DFT results

r²SCAN molecular dynamics gives one impact of a neutral 50 eV Ar atom on (101) surface of α-cristobalite (SiO2) with 4.9 F nm⁻² (normal incidence, impact parameters 0.67 Å to F (0.9 Å above the surface) and 1.21 Å to Si (0.6 Å below), slab at 0 K, depth measured from the topmost host atom, positive inward) (remark: one trajectory, not a mean) a projectile KE after 26.6 fs of 19.08 eV, a projectile KE after 33.4 fs of 15.89 eV, a projectile KE after 66.1 fs of 1.40 eV, a projectile KE after 112.8 fs of 2.19 eV, a projectile KE after 132.6 fs of 2.70 eV and a projectile KE after 169.2 fs of 2.76 eV. r²SCAN molecular dynamics predicts that one impact of a neutral 25 eV Xe atom on pristine Si(100) in the p(2×2) asymmetric-dimer structure (incidence ⊥ surface, top-layer Si 1.79 Å off the incident axis, another Si 0.84 Å off it at depth 1.4 Å, slab T = 0 K, depth from the top host atom (+ below, − above)) (remark: one trajectory, not a mean) has a projectile KE after 64.5 fs of 14.22 eV, a projectile KE after 70.3 fs of 12.26 eV, a projectile KE after 223.3 fs of 0.21 eV, a projectile KE after 433.3 fs of 1.26 eV, a projectile KE after 601.3 fs of 1.57 eV and a projectile KE after 787.3 fs of 2.12 eV. r²SCAN molecular dynamics predicts that one impact of a neutral 35 eV Ar atom on fluorinated monoclinic HfO2(-111), with 18.3 F per nm² (incident along the normal, aimed at a point 0.1 Å from the highest atom, which is F, on a line that passes 0.08 Å from F 1.8 Å above the top and 0.69 Å from Hf at the top, slab at 0 K, at the moment of the greatest force on the projectile) (remark: the total energy wasn't well conserved; one trajectory, not a mean) has a kinetic energy E_kin of the bombarding particle of 10.12 eV.